Within HLE17, a lutetium-for-yttrium substitution in tetragonal YCu₂O₄ in I4₁/a, tetragonal (1 in 4) is found to have a DOS near EF (about ±0.4 eV) of 0.261 states/eV per atom, a spin polarization P close to the Fermi level of 70.21 %, a net spin magnetisation per cell of 3.997 μB and a maximum atom-resolved spin moment of 0.275 μB.
the (101̄0) hexagonal BaAu₅ surface in P6/mmm, hexagonal (4.0 Å film) was studied in rev-vdW-DF2 (remark: doubtful), where its DOS near EF (about ±0.2 eV) equals 0.372 states/eV per atom.